Calculated properties

At the r²SCAN level, Np₃Te₄ (I4̄3d) shows a maximum local spin moment of 4.038 Bohr magnetons.
At the HSE06+D3(BJ) level, C₈H₂₀AsLiO₄ (C2/c) (pressurized to 9 GPa) shows a maximum local spin moment of 0.770 Bohr magnetons.